| Formula | Method | Remark | Result |
|---|---|---|---|
| amorphous iron-tantalum-boron (57 at.% Fe, 8 at.% Ta and 35 at.% B) | DFT (r2SCAN) | a learned potential made the glass | density (d) 8.358 g cm⁻³; average coordination number 11.7; mean bond distance 2.412 Å; per-atom formation energy -0.0584 eV per atom |
| amorphous Si13.2Zr12.5La9.1O65.2 | r2SCAN+rVV10 | a learned potential made the glass | density (d) 4.640 g cm⁻³; modulus of elasticity 93.8 GPa; mean number of nearest neighbours around a cation 5.72; mean bond distance 2.135 Å; per-atom formation energy -3.45 eV per atom |
| amorphous germanium-selenium (28 at.% Ge and 72 at.% Se) | r2SCAN+rVV10 | a learned potential made the glass | density (d) 4.188 g cm⁻³; modulus of elasticity 14.6 GPa; average coordination number 2.56; mean bond distance 2.378 Å; per-atom formation energy -0.169 eV per atom |
| amorphous Al15.7Si12.5Hf8.5Zr3.6O33.4N26.3 | r2SCAN+rVV10 | a learned potential made the glass | density (d) 4.907 g cm⁻³; modulus of elasticity 164 GPa; mean number of nearest neighbours around a cation 4.74; mean bond distance 1.922 Å; per-atom formation energy -2.38 eV per atom |